Computed values

monoclinic Hf4Zr2C5 (C2/m), (10-1) surface, slab: large by DFT (r2SCAN) -> energy of adsorption of CO (r²SCAN meta-GGA) -3.22 eV
Ti2Nb2C3 (R-3m), (0001) surface by DFT (r2SCAN) -> energy of adsorption of CO (r²SCAN meta-GGA) -2.97 eV
tetragonal Ti5Al11 (P4mm), (114) surface by DFT (r2SCAN) -> energy of adsorption of CO (r²SCAN meta-GGA) -2.22 eV
trigonal Sc2Ti4O9 (P-3c1), (01-12) surface by DFT (r2SCAN) -> energy of adsorption of CO (r²SCAN meta-GGA) -1.263 eV
Ti2Mo2C3 (C2/m), (31-1) surface by DFT (r2SCAN) -> energy of adsorption of CO (r²SCAN meta-GGA) -2.09 eV
maslovite (BiPtTe), (100) surface by DFT (r2SCAN) -> energy of adsorption of CO (r²SCAN meta-GGA) -0.84 eV
half-Heusler NiZnSb, (111) surface by DFT (r2SCAN) -> energy of adsorption of CO (r²SCAN meta-GGA) -1.72 eV
rhombohedral Ti3N (R-3c), (11-23) surface by DFT (r2SCAN) -> energy of adsorption of CO (r²SCAN meta-GGA) -4.538 eV